Computed values

Compound  Functional  Remark  Result
crystalline Ta3WC4 deposited on a-HfO2, interfacial oxygen 4.5 nm⁻²  r2SCAN  a learned potential made the glass; this method failed its lab check  effective work function of the metal on the dielectric 5.487 eV
Tl deposited on a-HfO2  r2SCAN  a learned potential made the glass; this method failed a lab check: effective work function on HfO₂  effective work function of the metal on the dielectric 3.818 eV
BeCo on amorphous HfO2  r2SCAN  a learned potential made the glass; this method failed a lab check: effective work function on HfO₂  effective work function of the metal on the dielectric 3.928 eV
W3In deposited on a-Al2O3  r2SCAN  a learned potential made the glass; this method failed a lab check: effective work function on HfO₂  effective work function of the metal on the dielectric 4.133 eV
crystalline Ti3Ir deposited on a-HfO2, interfacial oxygen 7 nm⁻²  r2SCAN  a learned potential made the glass; this method failed its lab check  effective work function of the metal on the dielectric 3.907 eV
crystalline Re3Cu on amorphous HfO2 with 7 O/nm² between them  r2SCAN  a learned potential made the glass; this method failed its lab check  effective work function of the metal on the dielectric 5.102 eV
crystalline Mo3TiN4 on amorphous ZrO2 with 4.5 O/nm² between them  r2SCAN  a learned potential made the glass; this method failed its lab check  effective work function of the metal on the dielectric 5.005 eV
Ni3Ir on amorphous ZrO2  r2SCAN  a learned potential made the glass; this method failed a lab check: effective work function on HfO₂  effective work function of the metal on the dielectric 4.465 eV
crystalline PdRu on amorphous HfO2  r2SCAN  a learned potential made the glass; this method failed its lab check  effective work function of the metal on the dielectric 4.758 eV
Bi3Ag on amorphous HfO2  r2SCAN  a learned potential made the glass; this method failed a lab check: effective work function on HfO₂  effective work function of the metal on the dielectric 4.362 eV
crystalline Pt3Ag deposited on a-HfSiO4  r2SCAN  a learned potential made the glass; this method failed its lab check  effective work function of the metal on the dielectric 5.739 eV
crystalline Ru3Pt deposited on a-ZrO2  r2SCAN  a learned potential made the glass; this method failed its lab check  effective work function of the metal on the dielectric 4.857 eV
OsW deposited on a-HfO2  r2SCAN  a learned potential made the glass; this method failed a lab check: effective work function on HfO₂  effective work function of the metal on the dielectric 4.207 eV
crystalline VWN2 deposited on a-HfSiO4, interfacial oxygen 7 nm⁻²  r2SCAN  a learned potential made the glass; this method failed its lab check  effective work function of the metal on the dielectric 5.853 eV
crystalline Cr3W deposited on a-Al2O3, interfacial oxygen 7 nm⁻²  r2SCAN  a learned potential made the glass; this method failed its lab check  effective work function of the metal on the dielectric 4.899 eV
largely disordered AlPt deposited on a-Al2O3, interfacial oxygen 4.5 nm⁻²  r2SCAN  a learned potential made the glass; this method failed its lab check  effective work function of the metal on the dielectric 4.664 eV
SbTi on amorphous Al2O3  r2SCAN  a learned potential made the glass; this method failed a lab check: effective work function on HfO₂  effective work function of the metal on the dielectric 4.208 eV
AlNi deposited on a-HfSiO4  r2SCAN  a learned potential made the glass; this method failed a lab check: effective work function on HfO₂  effective work function of the metal on the dielectric 4.121 eV
crystalline Mo3Pd deposited on a-HfSiO4, interfacial oxygen 2 nm⁻²  r2SCAN  a learned potential made the glass; this method failed its lab check  effective work function of the metal on the dielectric 4.473 eV
crystalline Ti3MoN4 deposited on a-Al2O3, interfacial oxygen 7 nm⁻²  r2SCAN  a learned potential made the glass; this method failed its lab check  effective work function of the metal on the dielectric 5.872 eV
crystalline HfTi on amorphous ZrO2 with 4.5 O/nm² between them  r2SCAN  a learned potential made the glass; this method failed its lab check  effective work function of the metal on the dielectric 3.638 eV
crystalline Hf3WC4 deposited on a-HfO2, interfacial oxygen 4.5 nm⁻²  r2SCAN  a learned potential made the glass; this method failed its lab check  effective work function of the metal on the dielectric 3.752 eV
Zr3Sr on amorphous HfO2  r2SCAN  a learned potential made the glass; this method failed a lab check: effective work function on HfO₂  effective work function of the metal on the dielectric 3.219 eV
crystalline HfTa deposited on a-ZrO2, interfacial oxygen 2 nm⁻²  r2SCAN  a learned potential made the glass; this method failed its lab check  effective work function of the metal on the dielectric 3.639 eV
Mn3Ti deposited on a-HfO2  r2SCAN  a learned potential made the glass; this method failed a lab check: effective work function on HfO₂  effective work function of the metal on the dielectric 3.783 eV
La3Pd deposited on a-SiO2  r2SCAN  a learned potential made the glass  effective work function of the metal on the dielectric 3.185 eV; metal work function after separation from the dielectric 2.592 eV
Mn3Pt deposited on a-ZrO2  r2SCAN  a learned potential made the glass; this method failed a lab check: effective work function on HfO₂  effective work function of the metal on the dielectric 4.416 eV
largely disordered Al3Lu deposited on a-ZrO2, interfacial oxygen 4.5 nm⁻²  r2SCAN  a learned potential made the glass; this method failed its lab check  effective work function of the metal on the dielectric 3.695 eV
largely disordered Tl deposited on a-HfO2, interfacial oxygen 4.5 nm⁻²  r2SCAN  a learned potential made the glass; this method failed its lab check  effective work function of the metal on the dielectric 4.964 eV
crystalline Pd on amorphous HfSiO4 with 7 O/nm² between them  r2SCAN  a learned potential made the glass; this method failed its lab check  effective work function of the metal on the dielectric 6.919 eV
crystalline ScTaN2 on amorphous HfO2 with 4.5 O/nm² between them  r2SCAN  a learned potential made the glass; this method failed its lab check  effective work function of the metal on the dielectric 4.250 eV
crystalline Mo3Pb deposited on a-Al2O3, interfacial oxygen 2 nm⁻²  r2SCAN  a learned potential made the glass; this method failed its lab check  effective work function of the metal on the dielectric 4.072 eV